- non-crystalline InGaZnO4, In atom (bonded to 6 O; to 5 O without the defect; 2.65 Å from the defect) at interstitial H (charge +1; as a hydroxyl; nearest metals In at 2.6 Å, In at 2.7 Å, Ga at 3.0 Å, Ga at 3.0 Å and Zn at 3.4 Å): HSE06 on r2SCAN geometries (remark: such values missed their lab check, which had only other elements; a learned potential made the glass) indium-115 quadrupolar coupling C_Q 356 MHz